First-principles data

TlMgBrCl2 (space group P4/mbm, No. 127) was studied in HSE06, where its calculated direct band gap equals 4.34 eV.
Within HSE06, Sr2OTe (space group P4/nmm, No. 129) is found to have a calculated direct band gap of 2.80 eV.